DFT results

W-Au compound WAu5 (Cmmm), on the lattice of WIr5; HSE06 hybrid DFT (remark: without LO-TO splitting); highest zone-center phonon frequency: 227 cm⁻¹
MgHg3S2Te2 (Pm), +0.8% biaxial strain in the (001) plane; SevenNet-l3i5 (machine-learned potential) (remark: without LO-TO splitting); highest zone-center phonon frequency: 305 cm⁻¹